At the r2SCAN+D3(BJ)-ATM level, V_H⁰ (site 1 of 3) in H3 I1 Li1 N1 (space group P21, #4) (24 atoms/cell) (remark: doubtful: differences from other cells or methods may come from unequal k-meshes, smearings or other settings) shows a maximum site-projected spin moment of 0.314 μ_B.

At the r2SCAN meta-GGA level, a (0 1 0) slab of Br1 H1 K2 S1 (space group P21/m, #11) (film 7.2 angstroms in thickness) shows a surface energy σ of 0.25 J/m2.

According to PET-OMat-S (machine-learned potential), Zr_W in Ta6 Ti1 W1 (space group Pm-3, #200) (substitution level 1/4) has a substitution energy E_sub of 0.78 eV.

According to HSE06 hybrid DFT, a (0 0 1) slab of Cu1 Ga1 O1 S1 (space group P21/c, #14) (film 14.7 angstroms in thickness) has a calculated direct band gap of 1.851 eV.

At the vdW-DF2 level, Ni substituting for Au (6-fold site) in Au7ZnIn2Sb2 (space group Fmmm) (1 in 14) shows a density of states within about 0.4 eV of the Fermi energy of 0.379 states/eV per atom.

According to r2SCAN+SOC, Si_Al (next to 9 Al and 3 Ga) in Ag3 Al6 Ga2 (space group R-3m, #166) (substitution level 1/24) has a density of states within about 0.4 eV of the Fermi energy of 0.323 states/eV per atom.

At the r2SCAN meta-GGA level, a (11-20) slab of La1 Mn1 O6 Sb1 (space group P312, #149) (film 5.1 angstroms in thickness) shows a magnetization M of 0.33 μB/atom.

At the r2SCAN meta-GGA level, Ag1 Al2 Co1 (space group Fm-3m, #225) shows a lattice parameter a of 6.011 Å, a ρ of 6.752 g cm⁻³, an average nearest-neighbor distance of 2.603 Å and a minimum interatomic distance of 2.603 Å.

According to HSE06 hybrid DFT, As_Te in Cd1 Hg3 Se3 Te1 (space group R3m, #160) (substitution level 1/4) (remark: doubtful) has a total magnetic moment per cell of 0.250 μ_B and a maximum site-projected spin moment of 0.040 μ_B.

According to DFT (PBEsol), a (0 0 1) slab of Pt1 Pu2 (space group Pnma, #62) (film 13.8 angstroms in thickness) has an average nearest-neighbor distance of 2.868 Å, a distance between the top and bottom atomic planes of the slab of 12.19 Å and a minimum interatomic distance of 2.781 Å.

At the DFT (PBEsol) level, a neutral Sb vacancy in BaFe4Sb12 (space group Im-3) (34-atom cell, from the pure elements) shows an E_f of 2.67 eV.

At the DFT (PBEsol) level, a (1 0 0) slab of Cl1 Mn1 O3 Sr2 (space group P4/nmm, #129) (film 9.6 angstroms in thickness) shows a density of states within about 0.2 eV of the Fermi energy of 0.095 states/eV per atom, a DOS spin polarization near EF of 100 % and a maximum site-projected spin moment of 3.323 μ_B.

At the HISS level, Hf6 Sb2 V1 (space group P31m, #157) shows a density of states within about 0.4 eV of the Fermi energy of 0.538 states/eV per atom.

According to DFT (PBEsol), Ir8 Pd1 (space group I4/mmm, #139) has an incompressibility of 364 GPa.

According to r2SCAN meta-GGA, FeRu3Zn12 (space group Amm2) (remark: doubtful) has an alloy formation enthalpy from the I4/mmm parent compounds RuZn3 and FeZn3 of -17.71 meV per atom.

At the r2SCAN+rVV10 level, Zr_Sc in Sb1 Sc1 Sr1 (space group I4/mmm, #139) (substitution level 1/10) shows a density of states within about 0.4 eV of the Fermi energy of 0.983 states/eV per atom.